Simulation summary

formula  space group  system  functional  remark  substitutional energy [eV]
CaMg14Hf  P-6m2  Li substituting for Mg (next to 2 Ca and 10 Mg), 1 in 28  DFT (PBEsol)  -  0.0
Ta4NbCN4  P3m1  Mo substituting for Nb, 1 in 4  DFT (PBEsol)  -  0.4
trigonal HfSeTe  #156  Br(Se) (site 1 of 4), 1 in every 16 substituted  PET-OMAD-S (machine-learned potential)  doubtful: it includes the strain energy of another functional's geometry  -0.1
trigonal Ga4PAs2Sb  #156  Te(Sb) (site 1 of 2), 1 in every 6 substituted  DFT-LDA  doubtful: it includes the strain energy of another functional's geometry  0.3